Within r2SCAN+U, Zn$_{10}$Ni$_{3}$O$_{16}$ (C2/m) (temperature: 450) is found to have a r2SCAN+U Boltzmann-transport lattice thermal conductivity κ$_{l}$ along the highest-κ direction at 450 K of 2.02 W/mK, an average lattice thermal conductivity of the isotopically pure crystal at 450 K (BTE, r2SCAN+U) of 1.67 W/mK, a four-phonon scattering fraction for heat-carrying modes at 450 K from the Boltzmann transport equation with r2SCAN+U of 25.3 %, a Λ$_{50}$ (r2SCAN+U phonon BTE, 450 K) of 9.3 nm, an a-axis lattice thermal conductivity κ$_{lat}$ at 450 K (r2SCAN+U, phonon BTE) of 1.93 W/mK and a r2SCAN+U phonon thermal conductivity in the b direction at 450 K from the Boltzmann transport equation of 1.59 W/mK.